Simulation summary

Within PBEsol, PdNiAgIn<sub>2</sub> (P3m1, #156) (at 8 GPa) is found to have a DOS within ~0.2 eV of E<sub>F</sub> of 0.507 states/eV per atom, an orientationally averaged unscreened plasma frequency of 6.428 eV, an in-plane Drude plasma frequency of 6.837 eV, a Drude plasma energy ħω_p along the c axis of 5.519 eV, a direction-averaged ρλ of 9.146 10⁻¹⁶ Ω m² and a bulk resistivity × MFP, basal plane of 8.471 10⁻¹⁶ Ω m².

Within SG4, Cu<sub>2</sub>HfAs<sub>2</sub> (P-3m1, #164) is found to have a DOS within ~0.2 eV of E<sub>F</sub> of 0.153 states/eV per atom.

Within N12, VNbP2 (Pmc21) is found to have a DOS within ~0.2 eV of E<sub>F</sub> of 0.388 states/eV per atom.

Within rMS-RPBEl, Ru<sub>2</sub>Rh (R32, #155) is found to have a DOS within ~0.2 eV of E<sub>F</sub> of 0.836 states/eV per atom.

Within HSE06, BaCuAlSi<sub>2</sub> (I-4m2, #119) is found to have a DOS within ~0.2 eV of E<sub>F</sub> of 0.152 states/eV per atom.

Ag3Al (I4/mmm) was studied in r2SCAN, where its DOS within ~0.2 eV of E<sub>F</sub> equals 0.297 states/eV per atom, its average Fermi velocity equals 12.03 10⁵ m/s, its orientationally averaged unscreened plasma frequency equals 8.754 eV, its in-plane Drude plasma frequency equals 8.879 eV, its Drude plasma energy ħω_p along the c axis equals 8.499 eV and its direction-averaged ρλ equals 8.481 10⁻¹⁶ Ω m².

Au (+1.5% uniaxial strain along [111]) was studied in r2SCAN, where its DOS within ~0.2 eV of E<sub>F</sub> equals 0.271 states/eV per atom, its average Fermi velocity equals 14.25 10⁵ m/s, its orientationally averaged unscreened plasma frequency equals 9.163 eV, its in-plane Drude plasma frequency equals 9.189 eV, its Drude plasma energy ħω_p along the c axis equals 9.109 eV and its direction-averaged ρλ equals 8.491 10⁻¹⁶ Ω m². Experiment gives unstrained Au (Fm-3m) a plasma energy of 9 eV (Drude, interband term separate), a plasma energy of 9.02 eV (Drude fit to measurements, epsilon infinity taken as 1) and a plasma energy of 9.06 eV (Drude fit to measured dielectric function).

Within HSE06, Ca<sub>2</sub>Pt<sub>3</sub>Au (R-3m, #166) is found to have a DOS within ~0.2 eV of E<sub>F</sub> of 0.450 states/eV per atom, a Hill-averaged shear modulus G<sub>H</sub> of 52.44 GPa, a Hill-averaged Young's modulus of 138.2 GPa, a single-crystal elastic constant C11 of 211.9 GPa, a single-crystal elastic constant C12 of 91.24 GPa and a single-crystal elastic constant C13 of 81.84 GPa.